DFT results

According to PBE, the (11-20) face of PbSnSb2 [#187] (5.1 Å slab) has an E_vac − EF of 4.3 eV.
At the revPBE level, a (10-10)-oriented film of RuAl2 (parent-cubic {211} orientation, with a thickness of about 15 Å) shows an E_vac − EF of 4.0 eV.
At the PBE+D3(BJ) level, an isolated sheet of Ge2RhVTe6 [#146] (thickness of 2 layers) shows an E_vac − EF of 4.8 eV.
As measured, Ca2N (R-3m) has a work function of 2.6 eV (plane perpendicular to the anionic electron layer). At the PBEsol level, the (10-11) surface of Ca2N [R-3m] (9.1 Å film) shows an E_vac − EF of 2.4 eV.